PBEsol+DMFT predicts that trigonal V<sub>3</sub>FeAl<sub>2</sub>C<sub>2</sub> [P3m1, #156] has a largest screened d-shell local moment in the paramagnetic phase of 0.781 Bohr magnetons, a maximum equal-time d-shell moment of 1.838 Bohr magnetons and a quasiparticle mass enhancement 1/Z of 1.608.